First-principles data

antipolar Pbca phase of ZrO2 with 3.12% cation-site Gd and 1.56% anion-site F substitution, unstressed, disorder represented by a single Zr31GdO63F quasirandom cell by r2SCAN+rVV10 → F effective coordination number 3.0, mean bond distance of F to its bonded neighbours 2.226 Å
antipolar orthorhombic (Pbca) HfO2 with Sc on 6.25% of the cation sites and F on 3.12% of the anion sites, stress-free, one quasi-random Hf30Sc2O62F2 cell by r2SCAN+rVV10 → F effective coordination number 2.9, mean bond distance of F to its bonded neighbours 2.204 Å
Ga,F-codoped polar orthorhombic ZrO2 (Pca2₁) with Ga on 6.25% of cation sites and F on 3.12% of anion sites, unstressed, disorder represented by a single Zr30Ga2O62F2 quasirandom cell by r2SCAN+rVV10 → F effective coordination number 2.7, mean bond distance of F to its bonded neighbours 2.182 Å
monoclinic (P21/c) ZrO2 with Al on 12.5% of the cation sites and F on 6.25% of the anion sites, stress-free, one quasi-random Zr28Al4O60F4 cell by r2SCAN+rVV10 → F effective coordination number 1.9, mean bond distance of F to its bonded neighbours 2.070 Å
antipolar Pbca phase of ZrO2 with 3.12% cation-site La and 1.56% anion-site F substitution, unstressed, disorder represented by a single Zr31LaO63F quasirandom cell by r2SCAN+rVV10 → F effective coordination number 2.6, mean bond distance of F to its bonded neighbours 2.227 Å
Al/F co-substituted tetragonal HfO2 of space group P42/nmc, with Al on 6.25% of cation sites and F on 3.12% of anion sites, unstressed, disorder represented by a single Hf30Al2O62F2 quasirandom cell by r2SCAN+rVV10 → F effective coordination number 1.8, mean bond distance of F to its bonded neighbours 2.051 Å
Al/F co-substituted tetragonal ZrO2 of space group P42/nmc, with Al on 6.25% of cation sites and F on 3.12% of anion sites, unstressed, disorder represented by a single Zr30Al2O62F2 quasirandom cell by r2SCAN+rVV10 → F effective coordination number 1.8, mean bond distance of F to its bonded neighbours 2.060 Å
Sc,F-codoped polar orthorhombic ZrO2 (Pca2₁) with Sc on 6.25% of cation sites and F on 3.12% of anion sites, unstressed, disorder represented by a single Zr30Sc2O62F2 quasirandom cell by r2SCAN+rVV10 → F effective coordination number 2.9, mean bond distance of F to its bonded neighbours 2.218 Å
antipolar orthorhombic (Pbca) ZrO2 with Y on 12.5% of the cation sites and F on 6.25% of the anion sites, stress-free, one quasi-random Zr28Y4O60F4 cell by r2SCAN+rVV10 → F effective coordination number 2.9, mean bond distance of F to its bonded neighbours 2.251 Å
HfO2:Y,F (P21/c monoclinic) with 12.5% cation-site Y and 6.25% anion-site F, unstressed, disorder represented by a single Hf28Y4O60F4 quasirandom cell by r2SCAN+rVV10 → F effective coordination number 2.9, mean bond distance of F to its bonded neighbours 2.204 Å
Sc/F co-substituted tetragonal HfO2 of space group P42/nmc, with Sc on 12.5% of cation sites and F on 6.25% of anion sites, unstressed, disorder represented by a single Hf28Sc4O60F4 quasirandom cell by r2SCAN+rVV10 (remark: the tetragonal cell is distorted, and is tetragonal only on average) → F effective coordination number 2.5, mean bond distance of F to its bonded neighbours 2.161 Å